DFT results

Task: estimate the r2SCAN result for Na2HgSnSSe3 (space group Cm).
Answer: mean distance from Na to its 4 nearest neighbours 2.813 Å